diamond cubic silicon, $\mathrm{H_{i}}$–$\mathrm{O_{i}}$ complex, charge 0, spin 1/2, about Cs symmetry, nucleus: Si with 1 H at 1.56 Å, 1 O at 1.62 Å and 2 Si at 2.30 Å, 3.02 Å from the atom with the most spin | DD-PBE0 on HSE06 geometries (remark: this charge is never the stable one; probably depends on the cell's size; the isotropic part lacks core polarization) | isotropic part of the ²⁹Si hyperfine tensor -79.3 MHz | A$_{dip}$(²⁹Si) (A∥ = A$_{iso}$ + 2A_dip) -11.0 MHz
quartz (silica) (P3$_{2}$21), $\mathrm{O_{i}}$–$\mathrm{O_{i}}$ complex, charge +1, spin 1/2, about C2 symmetry, nucleus: Si with 4 O at 1.60 to 1.62 Å, 3.59 Å from the atom with the most spin, mean of 2 alike | PBEsol on HSE06 geometries (remark: the isotropic part lacks core polarization) | isotropic part of the ²⁹Si hyperfine tensor 0.36 MHz | A$_{dip}$(²⁹Si) (A∥ = A$_{iso}$ + 2A_dip) -0.31 MHz
β-silicon nitride (P6$_{3}$/m), $\mathrm{Mn_{Si}}$, charge -1, spin 2, about Cs symmetry, nucleus: Si with 4 N at 1.70 to 1.74 Å, 2.99 Å from the atom with the most spin | r2SCAN on HSE06 geometries (remark: the isotropic part lacks core polarization) | isotropic part of the ²⁹Si hyperfine tensor -5.84 MHz | A$_{dip}$(²⁹Si) (A∥ = A$_{iso}$ + 2A_dip) -0.78 MHz
4H-SiC (P63mc), interstitial Fe, 4H polytype, charge +1, spin 3/2, about C3v symmetry, nucleus: Si with 4 C at 1.81 to 2.01 Å and 1 Fe at 2.15 Å, 2.15 Å from the atom with the most spin, mean of 3 alike | PBEsol on HSE06 geometries (remark: the isotropic part lacks core polarization) | isotropic part of the ²⁹Si hyperfine tensor 7.42 MHz | A$_{dip}$(²⁹Si) (A∥ = A$_{iso}$ + 2A_dip) -0.92 MHz